Calculated properties

PbSnTe2 [Fd-3m] by hybrid DFT (HSE06) → calculated least direct gap 0.64 eV